Relaxed structures from a DFT study of Sb on S's site in Zn4SeS3 (P-43m)

They can include metastable forms and reference structures, such as a clean host or a free molecule. Learned potentials proposed many of the starting structures, and made any amorphous part.

A periodic cell (S35SbSe12Zn48, charge +4, atomic moments summing to 0.5 μB), relaxed in r2SCAN:
96
Lattice="5.4591 10.9182 5.4591 5.4591 5.4591 -10.9182 -5.4591 10.9182 -5.4591" pbc="T T T"
Zn 1.386 14.882 -12.313
Zn 3.98 20.508 -12.264
S 2.643 19.049 -11.007
S 2.744 13.616 -10.917
Se 0.031 16.336 -10.913
Zn 3.673 9.838 -9.871
Zn 1.357 12.33 -9.546
Zn 6.825 12.404 -9.545
Zn -1.432 14.944 -9.508
Zn 4.067 14.948 -9.536
Zn 1.274 17.608 -9.304
Zn 4.201 20.599 -9.278
S 2.727 5.476 -8.187
S -2.724 10.933 -8.199
S 2.685 10.92 -8.161
S 0.016 13.664 -8.209
S 5.469 13.656 -8.172
S 2.787 16.347 -8.171
S 5.464 19.06 -8.208
S 2.698 21.844 -8.151
S 5.437 24.533 -8.188
Sb 6.163 8.866 -6.963
Zn 1.318 9.506 -6.864
Zn -1.356 12.313 -6.934
Zn 4.051 12.338 -6.911
Zn 1.433 14.944 -6.878
Zn 6.864 15.013 -6.855
Zn 6.816 20.425 -6.881
Zn 4.072 17.772 -6.824
Zn 1.375 20.405 -6.826
Zn 4.042 23.243 -6.808
Zn 3.781 6.644 -6.546
Se 5.444 10.854 -5.481
S 2.749 13.621 -5.467
S -2.69 13.681 -5.527
S 8.207 13.681 -5.463
Se 0.073 16.407 -5.526
Se 10.876 16.4 -5.46
S 2.738 19.103 -5.476
S 8.143 19.062 -5.495
Se 5.45 21.82 -5.466
S 2.641 8.224 -5.408
Se -0.033 10.928 -5.448
Se 5.471 16.377 -5.449
Zn -3.686 12.002 -4.426
Zn -1.356 15.046 -4.231
Zn -1.353 9.43 -4.087
Zn 1.465 12.247 -4.128
Zn 6.948 12.328 -4.074
Zn 4.077 14.963 -4.084
Zn 1.429 17.787 -4.072
Zn 4.034 20.434 -4.072
Zn 1.336 6.811 -4.037
Zn 3.995 9.496 -4.001
Zn 9.533 14.981 -4.023
Zn 6.813 17.79 -4.025
S -2.742 10.824 -2.752
S 5.467 13.595 -2.796
S -2.625 16.442 -2.772
S 2.74 16.362 -2.768
S 0.063 19.166 -2.771
S 2.723 5.452 -2.742
S -0.005 8.158 -2.705
S 5.433 8.193 -2.72
S 2.71 10.92 -2.709
S -0.038 13.675 -2.719
S 5.419 19.113 -2.73
Zn 1.376 4.03 -1.483
Zn -1.344 12.11 -1.498
Zn -1.359 17.977 -1.454
Zn -1.385 6.826 -1.393
Zn 4.031 6.842 -1.399
Zn 1.392 9.493 -1.399
Zn 4.088 12.304 -1.417
Zn 6.824 14.936 -1.436
Zn 1.552 14.972 -1.394
Zn 4.049 17.752 -1.419
Zn 1.414 20.473 -1.408
Se 0.056 5.422 0.025
S 2.735 8.187 -0.006
Se 0.013 10.902 0.015
Se 5.456 10.914 -0.016
S 2.755 13.618 -0.01
S 8.168 13.66 -0.009
Se 0.035 16.415 -0.004
Se 5.448 16.355 -0.034
S 2.722 19.096 -0.026
Zn 4.062 9.533 1.376
Zn 1.439 12.302 1.383
Zn 6.858 12.298 1.374
Zn 4.066 14.971 1.375
Zn 1.52 17.861 1.506
S 2.734 10.907 2.719
S 5.451 13.634 2.692
S 2.74 16.341 2.739
Zn 4.056 12.334 3.999

A periodic cell (S35SbSe12Zn48, charge -1), relaxed in r2SCAN:
96
Lattice="5.4591 10.9182 5.4591 5.4591 5.4591 -10.9182 -5.4591 10.9182 -5.4591" pbc="T T T"
S 0 13.654 -13.652
Zn 1.39 14.999 -12.325
Zn 4.033 17.771 -12.315
S 2.721 13.657 -10.929
Se -0.012 16.313 -10.858
Se 5.457 16.371 -10.915
S 2.788 19.111 -10.852
Zn 3.979 9.595 -9.594
Zn 1.385 12.346 -9.532
Zn -1.414 14.949 -9.479
Zn 4.054 14.966 -9.524
Zn 1.398 17.768 -9.535
Zn 6.856 17.755 -9.504
Zn 4.083 20.445 -9.489
Sb 5.465 8.175 -8.187
S 2.672 10.97 -8.198
S 0.004 13.637 -8.191
S 5.449 13.632 -8.192
S 2.726 16.364 -8.191
S 5.459 19.093 -8.186
S 2.729 21.848 -8.176
Zn 1.425 9.502 -6.872
Zn -1.366 12.293 -6.886
Zn 4.053 12.288 -6.858
Zn 1.393 14.964 -6.869
Zn 6.844 14.96 -6.868
Zn 4.066 17.748 -6.87
Zn 1.392 20.427 -6.872
Zn 6.842 20.429 -6.883
Zn 4.06 23.251 -6.855
Zn 3.968 6.77 -6.774
Zn 6.948 9.597 -6.777
Zn 9.522 17.758 -6.838
Se 0.014 10.904 -5.468
S -2.665 13.629 -5.524
S 2.721 13.642 -5.458
S 8.191 13.651 -5.459
Se 0 16.367 -5.476
Se 5.458 16.362 -5.454
S 2.736 19.091 -5.481
S 8.141 19.1 -5.515
Se 5.458 21.839 -5.47
S 2.666 8.173 -5.394
Se 5.461 10.97 -5.395
S 2.72 24.552 -5.444
Zn -1.371 9.485 -4.083
Zn 4.05 9.51 -4.076
Zn -3.959 12.225 -4.139
Zn 1.397 12.309 -4.053
Zn -1.421 14.973 -4.067
Zn 4.048 14.964 -4.067
Zn 9.518 14.997 -4.062
Zn 1.405 17.754 -4.087
Zn 6.889 17.763 -4.059
Zn 4.074 20.414 -4.083
Zn 1.38 6.84 -4.017
Zn 6.851 12.354 -4.025
S 0.028 19.101 -2.771
S 2.752 21.817 -2.753
S 2.714 5.439 -2.713
S -0.004 8.185 -2.728
S 5.455 8.181 -2.735
S -2.664 10.848 -2.739
S 2.719 10.91 -2.719
S -0.012 13.641 -2.732
S 5.417 13.644 -2.7
S 8.124 16.302 -2.713
S -2.663 16.436 -2.723
S 2.723 16.368 -2.736
S 5.469 19.091 -2.74
Zn 1.384 4.035 -1.372
Zn 4.051 6.849 -1.411
Zn -1.407 6.882 -1.415
Zn 1.384 9.509 -1.403
Zn 4.034 12.301 -1.387
Zn 6.822 14.941 -1.377
Zn 1.382 14.969 -1.407
Zn -1.36 17.812 -1.402
Zn 4.075 17.754 -1.415
Zn 1.421 20.405 -1.44
Se -0.003 5.509 -0.05
Se 0.018 21.765 -0.061
S 2.725 8.185 -0.01
Se 5.46 10.913 -0.001
S 2.705 13.636 0.006
Se 0.013 16.385 0.006
Se 5.447 16.366 0.02
S 2.743 19.085 -0.021
Zn 1.405 6.838 1.406
Zn 4.054 9.503 1.384
Zn 6.857 12.305 1.414
Zn 4.04 14.961 1.401
Zn 1.412 17.785 1.404
S 2.734 10.896 2.73
S 5.446 13.634 2.73
S 2.727 16.378 2.728

A periodic cell (S35SbSe12Zn48, charge +1, atomic moments summing to 1.2 μB), relaxed in r2SCAN:
96
Lattice="5.4591 10.9182 5.4591 5.4591 5.4591 -10.9182 -5.4591 10.9182 -5.4591" pbc="T T T"
Zn 4.039 12.304 -12.292
Zn 1.386 14.971 -12.337
Zn 1.685 20.537 -12.194
Se 5.467 5.5 -10.881
Se 5.455 10.889 -10.881
S 2.718 13.663 -10.923
Se -0.001 16.409 -10.942
S 2.828 19.076 -10.856
Zn 3.794 9.611 -9.625
Zn 6.865 12.318 -9.499
Zn 1.354 12.372 -9.54
Zn -1.416 14.983 -9.524
Zn 4.067 14.976 -9.53
Zn 1.41 17.785 -9.504
Zn 4.106 20.453 -9.477
Sb 5.464 8.204 -8.184
S -2.722 10.928 -8.189
S 2.64 10.979 -8.18
S 5.46 13.646 -8.196
S 0.001 13.697 -8.195
S 2.734 16.37 -8.207
S 5.463 19.09 -8.185
S 2.726 21.84 -8.19
S 5.451 24.572 -8.193
Zn 1.345 9.535 -6.859
Zn -1.358 12.315 -6.905
Zn 4.065 12.315 -6.886
Zn 1.424 14.99 -6.853
Zn 6.853 14.978 -6.866
Zn 4.045 17.774 -6.868
Zn 1.393 20.438 -6.867
Zn 6.809 20.466 -6.892
Zn 4.041 23.245 -6.864
Zn 3.786 6.711 -6.725
S 2.722 2.733 -5.456
S -2.732 8.197 -5.455
Se 5.475 10.892 -5.498
S 2.731 13.627 -5.475
S -2.654 13.675 -5.505
S 8.19 13.657 -5.463
Se 0.034 16.395 -5.457
Se 5.435 16.36 -5.475
S 2.731 19.113 -5.472
S 8.1 19.088 -5.522
Se 5.436 21.853 -5.461
S 2.645 8.205 -5.419
Se -0.015 10.934 -5.442
Zn -3.779 12.191 -4.165
Zn -1.357 9.462 -4.064
Zn 4.072 9.501 -4.074
Zn 1.419 12.308 -4.052
Zn 6.87 12.316 -4.062
Zn -1.344 14.989 -4.063
Zn 4.043 14.963 -4.073
Zn 9.514 14.973 -4.059
Zn 1.421 17.793 -4.05
Zn 6.805 17.771 -4.071
Zn 4.048 20.433 -4.071
Zn 1.355 6.824 -4.025
S 5.433 13.613 -2.751
S 8.098 16.319 -2.751
S -2.725 5.46 -2.724
S 2.724 5.451 -2.723
S 0.002 8.16 -2.689
S 5.458 8.184 -2.734
S -2.64 10.86 -2.698
S 2.743 10.891 -2.74
S 0.027 13.651 -2.73
S -2.635 16.436 -2.738
S 2.73 16.371 -2.736
S 0.03 19.145 -2.727
S 5.442 19.108 -2.728
Zn 1.384 4.045 -1.408
Zn 4.074 6.846 -1.395
Zn 1.424 9.498 -1.395
Zn -1.33 12.307 -1.389
Zn 4.05 12.291 -1.396
Zn 6.798 14.92 -1.386
Zn 1.412 14.989 -1.386
Zn -1.338 17.831 -1.38
Zn 4.037 17.775 -1.404
Zn 1.415 20.465 -1.39
S 2.741 8.163 0.008
Se 0.035 10.897 0.011
Se 5.467 10.919 0
S 2.728 13.636 0.001
Se 0.018 16.39 0.014
Se 5.439 16.374 -0.005
Zn 4.062 9.516 1.386
Zn 1.416 12.31 1.413
Zn 6.86 12.317 1.408
Zn 4.043 14.97 1.392
Zn 1.414 17.784 1.414
S 2.744 10.906 2.736
S 5.451 13.648 2.727
Zn 4.051 12.326 4.046

A periodic cell (S35SbSe12Zn48, charge +3), relaxed in r2SCAN:
96
Lattice="5.4591 10.9182 5.4591 5.4591 5.4591 -10.9182 -5.4591 10.9182 -5.4591" pbc="T T T"
S 2.741 10.876 -13.6
S -0.012 13.644 -13.627
S 2.794 16.332 -13.555
Zn 3.824 12.49 -12.435
Zn 1.332 14.993 -12.302
Zn 2.127 20.587 -12.202
Se -0.052 16.476 -10.962
S 2.69 13.681 -10.877
Se 5.471 5.559 -10.814
S 2.905 19.021 -10.832
Se 5.559 10.468 -10.331
Zn 3.338 9.679 -9.641
Zn 1.212 12.432 -9.573
Zn -1.492 15.04 -9.525
Zn 4.114 14.994 -9.531
Zn 1.405 17.782 -9.496
Zn 4.161 20.444 -9.468
Zn 6.875 23.238 -9.477
Zn 6.948 12.328 -9.409
Sb 5.46 8.734 -8.174
S -2.701 10.959 -8.166
S 5.47 13.625 -8.193
S -0.05 13.77 -8.205
S 2.752 16.367 -8.232
S 5.476 19.055 -8.199
S 2.713 21.795 -8.213
S 2.426 11.051 -8.145
Zn 3.995 12.329 -6.967
Zn -1.305 12.319 -6.901
Zn 1.461 14.981 -6.876
Zn 6.846 14.985 -6.867
Zn 4.037 17.773 -6.876
Zn 6.759 20.429 -6.89
Zn 4.014 23.24 -6.864
Zn 1.238 9.495 -6.825
Zn 1.37 20.418 -6.842
Zn 3.673 6.68 -6.704
Se 5.369 10.479 -6.015
S 2.752 13.593 -5.479
S 8.23 13.667 -5.483
Se 5.4 16.328 -5.491
Se 0.097 16.409 -5.49
S 8.024 19.015 -5.53
S 2.735 19.113 -5.483
Se 5.399 21.842 -5.483
S -2.734 8.199 -5.41
S 2.557 8.162 -5.415
Se -0.027 10.922 -5.392
S -2.57 13.661 -5.449
Zn -3.679 12.139 -4.203
Zn 4.05 9.405 -4.129
Zn 1.453 12.285 -4.054
Zn -1.205 14.986 -4.081
Zn 4.026 14.961 -4.074
Zn 6.714 17.729 -4.06
Zn 4.017 20.441 -4.063
Zn 1.292 6.763 -4.006
Zn -1.375 9.467 -4.019
Zn 9.546 14.983 -4.031
Zn 1.444 17.806 -4.04
Zn 7.074 12.481 -3.922
S 5.453 8.185 -2.753
S 2.804 10.857 -2.789
S 5.423 13.572 -2.79
S 8.081 16.321 -2.778
S -2.409 16.518 -2.753
S 0.01 2.734 -2.682
S 0.083 13.625 -2.714
S 2.732 16.361 -2.729
S 5.387 19.09 -2.73
S 0.11 19.198 -2.702
S 2.65 5.451 -2.646
S 0.005 8.137 -2.645
Zn 4.081 6.829 -1.397
Zn 1.498 9.479 -1.396
Zn -1.259 12.27 -1.39
Zn 4.062 12.255 -1.393
Zn 6.772 14.909 -1.405
Zn 1.454 14.96 -1.377
Zn 4.008 17.766 -1.378
Zn 1.427 3.953 -1.321
Zn -1.181 17.89 -1.331
Zn 1.45 20.52 -1.338
S 2.758 8.13 0.027
Se 0.104 10.864 -0.003
Se 5.47 10.911 0.022
S 2.764 13.611 0.008
S 8.158 13.663 -0.009
Se 5.409 16.338 -0.011
Se 0.075 16.365 0.035
Zn 4.087 9.498 1.416
Zn 1.453 12.29 1.411
Zn 6.867 12.319 1.421
Zn 4.067 14.933 1.412
S 2.761 10.89 2.755
Zn 4.064 12.314 4.047

A periodic cell (S35SbSe12Zn48, atomic moments summing to 0.6 μB), relaxed in r2SCAN:
96
Lattice="5.4591 10.9182 5.4591 5.4591 5.4591 -10.9182 -5.4591 10.9182 -5.4591" pbc="T T T"
S 0.007 13.662 -13.643
Zn 4.036 12.316 -12.316
Zn 1.406 15.006 -12.334
Se 5.446 10.911 -10.927
S 2.715 13.654 -10.933
Se -0.009 16.385 -10.911
S 2.831 19.078 -10.821
Zn 3.877 9.536 -9.658
Zn 1.38 12.338 -9.547
Zn 6.861 12.292 -9.509
Zn -1.412 14.978 -9.517
Zn 4.056 14.958 -9.529
Zn 1.407 17.772 -9.502
Zn 6.861 17.758 -9.512
Zn 4.109 20.456 -9.463
Sb 5.482 8.182 -8.192
S 2.686 10.939 -8.209
S 5.45 13.624 -8.197
S 0.006 13.657 -8.221
S 2.729 16.352 -8.19
S 5.463 19.083 -8.181
S 2.738 21.849 -8.175
S 8.183 21.835 -8.191
Zn 1.38 9.519 -6.875
Zn -1.353 12.297 -6.919
Zn 4.06 12.286 -6.865
Zn 1.396 14.956 -6.867
Zn 6.847 14.955 -6.869
Zn 4.053 17.753 -6.866
Zn 1.395 20.433 -6.87
Zn 6.821 20.449 -6.898
Zn 4.061 23.262 -6.853
Zn 3.868 6.838 -6.704
Zn 7.029 9.548 -6.691
S -2.635 13.67 -5.561
S 2.72 2.731 -5.451
Se -0.001 10.918 -5.462
S 2.726 13.627 -5.465
Se 5.444 16.348 -5.465
Se 0.017 16.37 -5.469
S 2.732 19.099 -5.475
S 8.102 19.07 -5.546
Se 5.451 21.841 -5.472
S 2.622 8.221 -5.363
Se 5.472 10.935 -5.424
S 8.198 13.656 -5.45
Zn -3.896 12.277 -4.225
Zn -1.38 9.49 -4.075
Zn 4.059 9.525 -4.051
Zn 1.404 12.306 -4.052
Zn -1.387 14.983 -4.06
Zn 4.045 14.957 -4.064
Zn 1.413 17.767 -4.067
Zn 6.838 17.753 -4.065
Zn 4.059 20.423 -4.081
Zn 1.341 6.83 -4.008
Zn 6.865 12.338 -4.033
Zn 9.527 14.997 -4.05
S 2.72 5.454 -2.73
S -0.024 8.176 -2.708
S 5.455 8.185 -2.731
S -2.683 10.897 -2.749
S 2.717 10.904 -2.713
S 0.001 13.642 -2.732
S 5.433 13.636 -2.71
S -2.689 16.395 -2.709
S 2.722 16.361 -2.733
S 8.149 16.354 -2.712
S 0.017 19.098 -2.748
S 5.452 19.094 -2.739
S 2.743 21.823 -2.747
Zn 1.386 4.047 -1.411
Zn 4.064 6.842 -1.406
Zn 1.392 9.491 -1.395
Zn -1.379 12.302 -1.395
Zn 4.04 12.299 -1.386
Zn 1.387 14.971 -1.396
Zn 6.827 14.952 -1.386
Zn -1.368 17.797 -1.387
Zn 4.053 17.758 -1.411
Zn 1.409 20.419 -1.428
S 2.731 8.163 -0.003
Se 0.01 10.896 0.007
Se 5.459 10.909 0.001
S 2.714 13.638 0.004
Se 0.016 16.387 0.016
Se 5.441 16.367 0.009
S 2.736 19.099 -0.015
Se 0.016 21.806 -0.034
Zn 4.057 9.498 1.389
Zn 6.861 12.307 1.407
Zn 4.039 14.963 1.397
Zn 1.413 17.793 1.408
S 2.729 10.89 2.724
S 5.449 13.638 2.723
Zn 4.062 12.294 4.048

A periodic cell (S35SbSe12Zn48, charge +2, atomic moments summing to 0.6 μB), relaxed in r2SCAN:
96
Lattice="5.4591 10.9182 5.4591 5.4591 5.4591 -10.9182 -5.4591 10.9182 -5.4591" pbc="T T T"
Zn 4.03 12.307 -12.295
Zn 1.381 14.966 -12.337
Zn 2.102 20.517 -12.244
Se -0.008 16.414 -10.954
Se 5.46 10.897 -10.876
S 2.711 13.666 -10.929
Se 5.485 5.572 -10.821
S 2.941 19.009 -10.83
Zn 3.752 9.683 -9.642
Zn 1.288 12.405 -9.588
Zn 4.099 14.956 -9.558
Zn -1.438 14.991 -9.536
Zn 1.424 17.762 -9.514
Zn 4.199 20.438 -9.485
S -2.7 10.954 -8.177
S 2.544 11.003 -8.223
S 5.49 13.622 -8.206
S -0.014 13.723 -8.206
S 2.776 16.359 -8.236
S 0.021 19.096 -8.228
S 5.519 19.07 -8.19
S 2.743 21.795 -8.235
S 5.453 24.562 -8.203
Sb 5.377 8.496 -7.899
Zn 4.031 12.293 -6.985
Zn 1.309 9.525 -6.873
Zn -1.347 12.344 -6.886
Zn 1.475 14.969 -6.89
Zn 6.867 14.984 -6.896
Zn 4.072 17.769 -6.892
Zn 1.393 20.42 -6.875
Zn 6.834 20.45 -6.883
Zn 4.04 23.238 -6.879
Zn 3.74 6.707 -6.694
Se 5.386 10.46 -5.949
S 2.791 13.594 -5.502
S -2.661 13.711 -5.482
S 8.241 13.665 -5.503
Se 0.1 16.395 -5.507
Se 5.465 16.363 -5.499
S 2.754 19.111 -5.502
S 8.13 19.09 -5.494
Se 5.423 21.839 -5.495
S -2.713 8.207 -5.448
S 2.554 8.167 -5.407
Se -0.015 10.935 -5.442
Zn 4.046 9.404 -4.113
Zn -3.747 12.241 -4.133
Zn 1.458 12.29 -4.083
Zn -1.251 14.982 -4.118
Zn 4.065 14.98 -4.117
Zn 1.447 17.801 -4.07
Zn 6.803 17.777 -4.075
Zn 4.038 20.444 -4.076
Zn 1.292 6.784 -4.011
Zn -1.353 9.481 -4.044
Zn 9.548 15.003 -4.046
Zn 7.09 12.474 -3.943
S 2.807 10.873 -2.798
S 0.074 13.635 -2.751
S 5.446 13.582 -2.814
S 8.105 16.33 -2.759
S 2.755 16.364 -2.764
S -2.505 16.489 -2.813
S 5.424 19.105 -2.752
S -2.717 5.449 -2.723
S 2.711 5.456 -2.728
S -0.001 8.162 -2.678
S -2.654 10.889 -2.677
S 0.104 19.182 -2.721
Zn 1.379 4.049 -1.412
Zn 4.093 6.828 -1.425
Zn 1.484 9.48 -1.43
Zn -1.246 12.26 -1.411
Zn 4.078 12.265 -1.413
Zn 6.792 14.916 -1.41
Zn 1.457 14.973 -1.413
Zn 4.037 17.778 -1.414
Zn -1.237 17.855 -1.4
Zn 1.446 20.516 -1.346
S 2.796 8.168 -0.009
Se 0.105 10.86 0
Se 5.497 10.918 -0.01
S 2.76 13.613 -0.03
S 8.177 13.652 -0.027
Se 5.414 16.341 -0.029
Se 0.071 16.384 -0.005
Zn 1.44 6.876 1.38
Zn 4.111 9.521 1.396
Zn 1.465 12.292 1.397
Zn 6.878 12.32 1.407
Zn 4.039 14.954 1.389
Zn 1.437 17.786 1.412
S 2.788 10.905 2.744
S 5.464 13.648 2.72
Zn 4.077 12.346 4.058

A periodic cell (S35SbSe12Zn48, charge +5), relaxed in r2SCAN:
96
Lattice="5.4591 10.9182 5.4591 5.4591 5.4591 -10.9182 -5.4591 10.9182 -5.4591" pbc="T T T"
S 2.731 21.753 -13.612
Zn 1.399 14.896 -12.307
Zn 4.191 23.475 -12.164
Se 0.03 16.403 -10.972
S 2.735 19.152 -11.027
S 2.743 13.618 -10.92
Se 5.469 16.358 -10.902
Zn 3.656 9.833 -9.873
Zn 1.354 12.333 -9.551
Zn -1.418 14.967 -9.539
Zn 4.038 14.96 -9.537
Zn 1.247 17.625 -9.32
Zn 4.186 20.595 -9.269
S 2.683 10.925 -8.168
S 0.002 13.671 -8.229
S 5.468 13.668 -8.178
S 2.746 16.361 -8.19
S 5.455 19.067 -8.192
S 5.463 24.533 -8.18
S 2.704 21.857 -8.138
Sb 6.503 9.29 -7.102
Zn -1.365 12.277 -6.988
Zn 1.318 9.497 -6.885
Zn 4.015 12.376 -6.933
Zn 1.39 14.961 -6.883
Zn 6.87 15.028 -6.864
Zn 6.83 20.429 -6.884
Zn 4.037 17.772 -6.833
Zn 1.389 20.419 -6.81
Zn 4.067 23.242 -6.801
Zn 3.624 6.503 -6.54
S -2.731 13.616 -5.567
S 2.673 8.217 -5.45
Se -0.024 10.931 -5.475
S 2.749 13.657 -5.482
Se 0.015 16.396 -5.48
Se 5.451 16.375 -5.476
Se 10.86 16.357 -5.488
S 2.727 19.097 -5.461
S 8.147 19.057 -5.503
Se 5.461 21.811 -5.464
Se 5.438 10.936 -5.449
S 8.171 13.69 -5.428
Zn -3.708 11.932 -4.451
Zn -1.314 14.846 -4.3
Zn 1.545 12.192 -4.193
Zn -1.323 9.433 -4.102
Zn 4.097 14.973 -4.08
Zn 1.425 17.775 -4.064
Zn 6.799 17.778 -4.069
Zn 4.045 20.427 -4.073
Zn 1.357 6.816 -4.042
Zn 4.011 9.453 -4.011
Zn 6.934 12.358 -4.011
Zn 9.552 14.967 -4.009
S 2.738 5.457 -2.754
S -2.729 10.815 -2.764
S 5.435 13.596 -2.765
S 8.121 16.329 -2.773
S 2.77 16.389 -2.771
S 0.007 19.105 -2.762
S 5.438 19.1 -2.752
S 2.715 21.815 -2.756
S -2.69 5.433 -2.704
S 0.007 8.151 -2.716
S 5.445 8.197 -2.707
S 2.738 10.895 -2.725
S 0.021 13.633 -2.746
Zn 1.393 4.032 -1.519
Zn -1.331 12.092 -1.515
Zn -1.367 6.841 -1.377
Zn 4.02 6.84 -1.402
Zn 1.388 9.492 -1.411
Zn 4.079 12.279 -1.398
Zn 6.801 14.903 -1.413
Zn -1.206 15.022 -1.355
Zn 1.662 14.98 -1.392
Zn 4.087 17.765 -1.414
Zn 1.401 20.429 -1.428
Se 0.066 5.389 0.024
S 2.743 8.197 -0.001
Se 5.465 10.913 0.001
S 2.774 13.61 0.022
S 8.184 13.659 -0.014
Se 5.464 16.361 -0.027
S 2.745 19.103 -0.031
Se 0.11 16.421 0.051
Zn 1.297 7.005 1.291
Zn 4.061 9.553 1.4
Zn 1.419 12.312 1.399
Zn 6.875 12.304 1.367
Zn 4.097 14.986 1.387
Zn 1.606 17.914 1.557
S 2.735 10.926 2.722
S 5.466 13.633 2.683
Zn 4.07 12.346 3.991

A periodic cell (S17SbSe6Zn24, charge +3), relaxed in r2SCAN:
48
Lattice="-5.4591 -5.4591 5.4591 -5.4591 5.4591 5.4591 -5.4591 0 -10.9182" pbc="T T T"
Zn -6.918 -1.293 -9.401
Zn -9.557 -1.561 -6.807
Zn -7.201 1.26 -6.719
S -7.917 -2.685 -5.602
Se -5.391 0.127 -5.648
S -8.349 2.714 -5.405
Se -11.037 -4.938 -5.026
Se -10.914 -0.579 -4.978
Zn -8.823 -4.164 -4.207
Zn -6.661 -1.333 -4.15
Zn -9.565 1.283 -3.968
Sb -10.929 -2.77 -3.265
S -8.02 0.023 -2.804
S -5.447 2.679 -2.816
S -10.894 2.76 -2.82
S -2.738 -0.022 -2.701
Zn -12.171 1.37 -1.522
Zn -9.48 4.045 -1.473
Zn -4.082 -1.398 -1.383
Zn -6.804 1.46 -1.396
Zn -9.066 -1.22 -1.242
Se -10.879 -0.128 -0.152
S -8.095 -2.792 0.015
Se -5.532 -0.045 -0.012
S -8.201 2.732 -0.038
Zn -12.249 -1.503 1.317
Zn -9.536 1.372 1.308
Zn -9.475 -4.084 1.385
Zn -6.872 -1.394 1.433
Zn -4.26 1.357 1.431
Zn -6.916 4.078 1.373
S -13.438 -0.108 2.74
S -8.243 -0.01 2.72
S -10.86 2.729 2.668
S -5.561 -2.724 2.794
S -2.955 -0.028 2.793
S -5.564 2.739 2.822
Zn -9.683 -1.353 3.956
Zn -12.211 1.419 4.035
Zn -7.158 1.546 3.961
Zn -4.066 3.97 4.025
Zn -6.996 -4.002 4.073
S -8.518 -2.79 5.37
Se -10.927 0.003 5.486
S -8.191 2.784 5.558
Zn -7.652 -1.267 6.73
Zn -9.661 1.495 6.863
S -8.404 0.12 8.319

A periodic cell (S17SbSe6Zn24, charge +3), relaxed in r2SCAN:
48
Lattice="-5.4591 -5.4591 5.4591 -5.4591 5.4591 5.4591 -5.4591 0 -10.9182" pbc="T T T"
Zn -6.951 -1.359 -9.424
Zn -9.613 -1.472 -6.758
Zn -7.364 1.321 -6.717
Se -5.422 0.267 -5.695
S -8.064 -2.686 -5.488
S -8.473 2.759 -5.388
Se -11.049 -5.283 -5.268
Se -11.002 -0.208 -5.164
Zn -9.207 -4.169 -4.217
Zn -6.714 -1.276 -4.2
Zn -9.643 1.39 -3.929
S -7.979 0.153 -2.859
S -5.433 -2.669 -2.823
S -2.77 0.018 -2.741
S -10.975 2.774 -2.681
Sb -11.018 -2.354 -2.482
Zn -12.389 1.392 -1.522
Zn -9.515 4.135 -1.482
Zn -4.067 -1.356 -1.381
Zn -6.763 1.538 -1.415
Zn -8.778 -1.248 -1.329
Se -11.005 -0.493 -0.561
S -8.206 2.795 -0.07
Se -5.509 0.031 -0.024
S -7.991 -2.78 0.06
Zn -12.368 -1.512 1.309
Zn -9.482 -4.005 1.388
Zn -6.884 4.088 1.418
Zn -6.805 -1.336 1.455
Zn -4.232 1.43 1.451
Zn -9.242 1.639 1.578
S -10.892 -2.663 2.633
S -13.513 -0.014 2.678
S -5.557 -2.694 2.824
S -8.191 0.012 2.76
S -2.956 -0.034 2.767
S -5.579 2.725 2.838
Zn -9.611 -1.343 4.017
Zn -12.201 1.401 4.006
Zn -6.966 -4.032 4.078
Zn -6.933 1.383 4.194
Zn -4.324 4.154 4.168
S -8.399 -2.76 5.427
Se -10.934 0.008 5.475
S -8.236 2.768 5.523
Zn -7.512 -1.213 6.759
Zn -9.689 1.534 6.856
S -8.499 0.113 8.277

A periodic cell (S17SbSe6Zn24, charge +3), relaxed in r2SCAN with forces of up to 0.14 eV/Å left:
48
Lattice="-5.4591 -5.4591 5.4591 -5.4591 5.4591 5.4591 -5.4591 0 -10.9182" pbc="T T T"
Zn -7.622 1.343 -6.72
Se -5.366 0.484 -5.882
S -8.088 -2.706 -5.501
Se -11.005 -0.082 -5.322
S -8.477 2.809 -5.289
Se -11.014 -5.295 -5.243
Zn -9.186 -4.166 -4.145
Zn -6.874 -1.451 -4.035
Zn -9.711 1.4 -3.929
S -8.038 0.117 -2.858
S -2.743 -0.008 -2.744
S -10.987 2.784 -2.634
Sb -10.914 -2.886 -2.171
Zn -12.308 1.33 -1.451
Zn -9.455 4.119 -1.492
Zn -4.042 -1.402 -1.406
Zn -6.76 1.489 -1.413
Zn -8.821 -1.235 -1.254
Se -10.901 -0.381 -0.326
S -8.209 2.75 -0.076
Se -5.481 -0.004 -0.041
S -7.91 -2.777 0.064
Zn -9.404 1.381 1.345
Zn -9.393 -4.001 1.389
Zn -12.279 -1.529 1.367
Zn -4.214 1.421 1.421
Zn -6.885 4.054 1.397
Zn -1.476 -1.4 1.469
Zn -6.752 -1.341 1.5
S -10.846 2.726 2.598
S -10.842 -2.737 2.668
S -2.977 -0.094 2.724
S -13.449 -0.038 2.7
S -8.195 -0.002 2.724
S -5.51 -2.768 2.802
S -5.536 2.753 2.803
Zn -9.548 -1.385 4.027
Zn -12.134 1.372 4.029
Zn -6.932 -4.059 4.083
Zn -4.19 -1.48 4.143
Zn -6.905 1.398 4.113
Zn -4.268 4.15 4.165
S -8.321 -2.78 5.456
Se -10.885 -0.04 5.487
S -8.215 2.742 5.496
Zn -7.357 -1.171 6.676
Zn -9.595 1.458 6.867
S -8.36 0.038 8.287
